With DFT (r2SCAN), we obtain for an O atom (bonded to 2 In and 2 Ga; 3.72 Å from the defect) at an O vacancy with two H 2.1 and 4.1 Å away (charge +2; as one H on metal and a hydroxyl; the missing O was bonded to 1 In and 2 Ga; the metals nearest to the vacant site are Ga at 2.4 Å, In at 2.5 Å, Ga at 2.6 Å, In at 3.2 Å and In at 3.3 Å) in a-InGaZnO (In:Ga:Zn = 3:2:1) (remark: not checked against measurements; a learned potential made the glass; without the cell's charged background, about 0.2 eV higher per unit of positive charge; with the core hole its sign may differ) an initial-state O 1s binding-energy shift (relative to its element's mean in the defect-free film) of 0.64 eV and an initial-state O 1s binding-energy shift (relative to the same atom without the defect) of 0.18 eV.
With DFT (r2SCAN), we obtain for an O atom (bonded to 3 In and 1 Zn; 2.74 Å from the defect) at an O vacancy (charge +2; the missing O was bonded to 3 In and 1 Ga; nearest metals In at 2.4 Å, In at 2.4 Å, In at 2.5 Å, Ga at 2.6 Å and Ga at 2.6 Å) in a-InGaZnO (In:Ga:Zn = 2:3:1) (remark: not checked against measurements; a learned potential made the glass; includes a lasting rearrangement of the glass; without the cell's charged background, about 0.2 eV higher per unit of positive charge; with the core hole its sign may differ) an initial-state O 1s binding-energy shift (relative to its element's mean in the defect-free film) of 0.71 eV and an initial-state O 1s binding-energy shift (relative to the same atom without the defect) of 0.50 eV.
With DFT (r2SCAN), we obtain for an O atom (bonded to 2 In, 1 Ga and 1 Zn; 3.73 Å from the defect) at interstitial H (charge -1; as a hydroxyl; nearest metals Zn at 2.6 Å, Zn at 2.7 Å, In at 2.7 Å, Ga at 3.0 Å and Zn at 3.2 Å) in a-InGaZnO (In:Ga:Zn = 2:1:2) (remark: not checked against measurements; a learned potential made the glass; it may ionize in a larger cell; metals trap two of the electrons, and in HSE06 such forms are almost never as stable as charge +1; includes a lasting rearrangement of the glass; without the cell's charged background, about 0.2 eV higher per unit of positive charge; with the core hole its sign may differ) an initial-state O 1s binding-energy shift (relative to its element's mean in the defect-free film) of 0.02 eV and an initial-state O 1s binding-energy shift (relative to the same atom without the defect) of -0.03 eV.
With DFT (r2SCAN), we obtain for an O atom (bonded to 2 In, 1 Ga and 1 Zn; 2.32 Å from the defect) at interstitial H (charge -1; as a hydroxyl; nearest metals In at 2.4 Å, Ga at 2.5 Å, Ga at 2.7 Å, In at 2.8 Å and In at 2.8 Å) in a-InGaZnO (In:Ga:Zn = 1:4:1) (remark: not checked against measurements; a learned potential made the glass; metals trap two of the electrons, and in HSE06 such forms are almost never as stable as charge +1; includes a lasting rearrangement of the glass; without the cell's charged background, about 0.2 eV higher per unit of positive charge; with the core hole its sign may differ) an initial-state O 1s binding-energy shift (relative to its element's mean in the defect-free film) of -0.28 eV and an initial-state O 1s binding-energy shift (relative to the same atom without the defect) of -0.12 eV.
Calculations on an O atom (bonded to 1 In and 2 Ga; to 1 In and 3 Ga without the defect; 3.24 Å from the defect) at an O vacancy holding two H (charge 0; as two H on metals; the missing O was bonded to 3 Ga; nearest metals Ga at 2.0 Å, Ga at 2.1 Å, Ga at 2.5 Å, Ga at 3.4 Å and In at 3.5 Å) in amorphous In-Ga-O with In:Ga = 1:5 with DFT (r2SCAN) (remark: not checked against measurements; a learned potential made the glass; with the core hole its sign may differ) yield an initial-state O 1s binding-energy shift (relative to its element's mean in the defect-free film) of 0.15 eV and an initial-state O 1s binding-energy shift (relative to the same atom without the defect) of -0.38 eV.
With DFT (r2SCAN), we obtain for an O atom (bonded to 4 Zn; 3.86 Å from the defect) at an O vacancy (charge 0; the missing O was bonded to 1 In, 1 Ga and 2 Zn; nearest metals Ga at 1.4 Å, Zn at 1.6 Å, Zn at 1.7 Å, In at 2.7 Å and Zn at 3.3 Å) in amorphous In-Ga-Zn oxide (In:Ga:Zn = 5:1:6) (remark: not checked against measurements; a learned potential made the glass; with the core hole its sign may differ) an initial-state O 1s binding-energy shift (relative to its element's mean in the defect-free film) of 0.57 eV and an initial-state O 1s binding-energy shift (relative to the same atom without the defect) of -0.04 eV.
With DFT (r2SCAN), we obtain for an O atom (bonded to 2 In and 2 Zn; 3.41 Å from the defect) at an O vacancy (charge +2; the missing O was bonded to 2 In and 2 Zn; nearest metals Zn at 1.8 Å, Zn at 2.0 Å, In at 2.4 Å, In at 2.4 Å and Ga at 3.1 Å) in a-InGaZnO (In:Ga:Zn = 5:1:3) (remark: not checked against measurements; a learned potential made the glass; includes a lasting rearrangement of the glass; without the cell's charged background, about 0.2 eV higher per unit of positive charge; with the core hole its sign may differ) an initial-state O 1s binding-energy shift (relative to its element's mean in the defect-free film) of -0.10 eV and an initial-state O 1s binding-energy shift (relative to the same atom without the defect) of -0.01 eV.
With DFT (r2SCAN), we obtain for an O atom (bonded to 4 Zn; 1.81 Å from the defect) at an O vacancy (charge +2; the missing O was bonded to 4 Zn; nearest metals Zn at 1.6 Å, Zn at 1.9 Å, Zn at 2.2 Å, Zn at 2.5 Å and Zn at 3.1 Å) in amorphous Ga-Zn-O with Ga:Zn = 1:5 (remark: not checked against measurements; a learned potential made the glass; includes a lasting rearrangement of the glass; without the cell's charged background, about 0.2 eV higher per unit of positive charge; with the core hole its sign may differ) an initial-state O 1s binding-energy shift (relative to its element's mean in the defect-free film) of 0.06 eV and an initial-state O 1s binding-energy shift (relative to the same atom without the defect) of -0.18 eV.